Computed values

Q: What does r2SCAN-D4//ωB97X-D3(BJ) give for the addition reaction RuO4 + BH3 → RuH(O)3(BH2O) in the gas phase (remark: not checked against measurements; a species has a lower, rearranged form)?
A: The reaction enthalpy at 298 K is -73.4 kJ/mol.

Task: estimate the PBE0-D3(BJ)//ωB97X-D3(BJ) result for the vapor-phase conversion of WCl5 and SiCl3 into WCl4 and SiCl4 by an abstraction mechanism (remark: the same calculation in ωB97M-V missed its lab check on transition metals' reaction enthalpies; strong spin-orbit coupling is left out).
Answer: reaction enthalpy at 298 K -188.8 kJ/mol

Task: estimate the PBE0-D3(BJ)//ωB97X-D3(BJ) result for the gas-phase reaction HfCpCl3 + SiH3OH → Hf(OSiH3)Cl3 + CpH (second reactant: a molecular model of a lone silanol, in its smallest model; surface modeled: silica) (remark: not checked against measurements).
Answer: reaction enthalpy at 298 K 9.1 kJ/mol

Q: What does RPBE//PBE0-D3(BJ) give for the gas-phase reaction SiBr3N(CH3)2 → SiBr2N(CH3)2 + Br (remark: not checked against measurements)?
A: The reaction enthalpy at 298 K is 322.2 kJ/mol.